Calculated properties

PBE predicts that Ru3Co2Ni [No. 123] (same cell size and shape as Fe3Co2Ni) has a nearest-neighbor distance averaged over all atoms of 2.464 Å and an average first-shell bond length around the Ru site of 2.544 Å.
PBEsol predicts that a nanosheet of AgBr has a nearest-neighbor distance averaged over all atoms of 2.726 Å, a thickness d from the bottommost to the topmost atom of 3.498 Å, a cell parameter a of 4.182 Å and an average Br-site bond length (4 nearest neighbors) of 2.726 Å.